Simulation summary

rhombohedral NbLiO3(11-20) [R3c] (5.2 Å thin film) was studied in SevenNet-0 (machine-learned potential), where its surface energy σ equals 0.76 J/m^2.

N substituting for O (site 3 of 3) in BaSrTi2O6 [Amm2] (16.7% N) was studied in r2SCAN, where its net spin magnetisation per cell equals 1 μ_B and its highest spin magnetic moment among all atomic sites equals 0.611 μ_B.

A neutral Ge-on-Si antisite in Ge3Si [R-3m] (32-atom cell, Si-rich) was studied in SevenNet-l3i5 (machine-learned potential), where its defect formation energy equals -0.09 eV.

Within PBEsol, the neutral antimony vacancy (next to 1 B and 3 Ga) in GaBSb2 [R3m] (28 atoms/cell) is found to have a N(E) within ~0.4 eV of E_F of 0.183 states/eV per atom.

A phosphorus dopant on a sulfur site (site 1 of 3) in ordered CdS0.5Se0.5 [P1] (1 out of 6) was studied in PBEsol, where its lattice parameter along the a axis equals 4.206 Å, its b lattice parameter equals 7.276 Å, its length of lattice vector c equals 11.17 Å, its mean dopant-site bond length (CN = 4) equals 2.496 Å and its volume change per atom equals -0.104 %.

Ni2KSe2(1 0 1) [I4/mmm] (11.1 Å thin film) was studied in r2SCAN, where its E_vac − E_F equals 4.32 eV.

Sn2Si4C3Ge3 [P3m1] was studied in PET-OMAD-S (machine-learned potential), where its bulk elastic modulus equals 101 GPa.

Within PBEsol, the (100) surface of Co2InSb [P21] (14.8 Å film) is found to have a N(E) within ~0.2 eV of E_F of 0.906 states/eV per atom, a near-E_F spin polarization of -31.27 % and a highest spin magnetic moment among all atomic sites of 1.014 μ_B.

ordered Ga0.75Al0.25As(11-20) [P3m1] (8.1 Å thin film) was studied in PBE, where its valence band maximum below the vacuum level equals 5.27 eV.

ordered TiPtGe0.5Si0.5 [R3m] was studied in PBEsol, where its formation energy equals -0.94 eV/atom.

An iron dopant on a molybdenum site in ordered W0.5Mo0.5SeTe [Pm] (1 out of 4) was studied in rev-vdW-DF2, where its net spin magnetisation per cell equals 2 μ_B and its highest spin magnetic moment among all atomic sites equals 1.420 μ_B.

Within HSE06@PBE, Al3PSb2 [Cm] is found to have a theoretical width of the largest electronic gap close to E_F of 1.512 eV and a theoretical HOMO-LUMO gap of 1.512 eV.